- monoclinic GaAl2AsSb2 (space group Cm, #8), (0 1 0) facet, film thickness 8.5 Å: HSE06 surface energy per unit area 0.6 J m-2
- tetragonal Fe4Rh5Zn (space group P4/mmm, #123), (1 1 0) facet, film thickness 8.4 Å: r²SCAN surface energy per unit area 2.1 J m-2
- orthorhombic LaPdZn2Si (space group Imm2, #44), (0 1 0) facet, film thickness 8.6 Å: PBEsol surface energy per unit area 1.3 J m-2
- tetragonal HgZn2Te3 (space group I-4m2, #119), (1 0 0) facet, film thickness 4.4 Å: HSE06 surface energy per unit area 0.2 J m-2
- orthorhombic ScHfNi (space group Pnma, #62), (0 0 1) facet, film thickness 3.8 Å: r²SCAN surface energy per unit area 1.7 J m-2
- monoclinic Pb5STe4 (space group C2/m, #12), (0 1 0) facet, film thickness 4.5 Å: r²SCAN+rVV10 surface energy per unit area 0.3 J m-2
- trigonal Zr3MoAl2N2 (space group P3m1, #156), (11-20) facet, film thickness 4.8 Å: PET-OMat-S (machine-learned potential) surface energy per unit area 1.7 J m-2
- LiNbO3-type LiUO3, (11-20) facet, film thickness 8.1 Å: PBEsol surface energy per unit area 1.0 J m-2
- MgZn2S3 (space group I-4m2), (100) surface, 3.8 Å film: AM05 (remark: doubtful: it includes the strain energy of another functional's geometry) surface energy per unit area 0.4 J m-2
- tetragonal Pt2PdCu3 (space group P4/mmm, #123), (1 1 0) facet, film thickness 7.7 Å: r²SCAN+SOC (remark: doubtful: it includes the strain energy of another functional's geometry) surface energy per unit area 1.9 J m-2
- trigonal Ir2Co3Ag (space group P3m1, #156), (11-20) facet, film thickness 4.0 Å: r²SCAN surface energy per unit area 2.3 J m-2
- tetragonal MgZrNi2Bi2 (space group I-42d, #122), (1 1 0) facet, film thickness 4.4 Å: PET-OMat-S (machine-learned potential) surface energy per unit area 1.0 J m-2